## amorphous InGaZnO4, O atom (bonded to 2 In, 1 Ga and 1 Zn at 1.89 to 2.25 Å), defect-free, quenched sample 4
HSE06 on r2SCAN geometries results
remark: such values missed their lab check; a learned potential made the glass
quadrupole coupling C_Q of ¹⁷O: 2.74 MHz